DFT results

Sn4Sb3 (space group R-3m); r2SCAN meta-GGA; calculated band gap 0.00 eV
TaZnCaN₃ (space group No. 9); r2SCAN meta-GGA; shear modulus 45 GPa; Young's modulus 120 GPa
BaSn5S6 (space group Pmn21); HSE06 hybrid DFT; calculated least direct gap 1.59 eV
Be₂Pt₂Ca (space group No. 139), (001) slab; DFT-LDA; work function 2.24 eV